[DD-r²SCANH] Na3In3SeS5 (space group P31m, No. 157), pressurized to 2 GPa: theoretical direct gap Eg,dir = 3.687 eV
[HISS] CuHg2InTe4 (space group Cm, No. 8): theoretical direct gap Eg,dir = 0.772 eV